PBEsol run on Ru (space group P6₃/mmc), Zr randomly substituted for Ru, c = 3.1/100 per lattice site finished: shortest Zr–Zr distance = 2.79 Å, minimum interatomic distance r_min for Zr-Ru pairs = 2.60 Å, shortest Ru–Ru distance = 2.54 Å
PBEsol run on Al3Sc (space group Pm-3m), randomly placed Zr atoms on Sc sites, 2.9 per 100 lattice sites, or 12% of the Sc sites finished: shortest Zr–Zr distance = 4.05 Å, minimum interatomic distance r_min for Zr-Sc pairs = 4.06 Å, minimum interatomic distance r_min for Zr-Al pairs = 2.87 Å, shortest Sc–Sc distance = 4.07 Å, minimum interatomic distance r_min for Sc-Al pairs = 2.86 Å, shortest Al–Al distance = 2.86 Å